Calculated properties

DFT (r2SCAN) predicts that V6Ti6N11 in #12 has an average volume per atom of 9.4 Å³ per atom. r²SCAN+rVV10 predicts that Bi2NiS5 in C2/m has an average volume per atom of 21.5 Å³ per atom. r²SCAN+U predicts that Co2BaGeO6 in #15 has an average volume per atom of 13.0 Å³ per atom. DFT (r2SCAN) predicts that Be7C2N2 in P-4m2 has an average volume per atom of 6.8 Å³ per atom. DFT (r2SCAN) gives GaAg3BaSe4 in #12 an average volume per atom of 24.7 Å³ per atom. DFT (r2SCAN) predicts that GeSi2O2 in P1 has an average volume per atom of 16.6 Å³ per atom. DFT (r2SCAN) gives WTiZn2N4 in #194 an average volume per atom of 10.5 Å³ per atom. r²SCAN+rVV10 predicts that Zr3Se5 in #2 (spin polarisation off) has an average volume per atom of 24.1 Å³ per atom. DFT (r2SCAN) predicts that Mn2MoC in #15 has an average volume per atom of 12.1 Å³ per atom. DFT (r2SCAN) gives Ti7V6N12 in R-3 an average volume per atom of 9.5 Å³ per atom. DFT (r2SCAN) predicts that Ni2Pd4Te in P4/mmm has an average volume per atom of 15.9 Å³ per atom. DFT (r2SCAN) gives MoW2N5 in #194 an average volume per atom of 13.0 Å³ per atom. DFT (r2SCAN) predicts that Bi2AgTe4 in #166 has an average volume per atom of 35.1 Å³ per atom. r²SCAN+rVV10 predicts that In3P2 in P-4m2 has an average volume per atom of 25.7 Å³ per atom. r²SCAN+U gives ZrPd2O6 in #162 (spin polarisation off) an average volume per atom of 11.3 Å³ per atom. DFT (r2SCAN) predicts that La2Be2GeSi in P-6m2 has an average volume per atom of 20.8 Å³ per atom.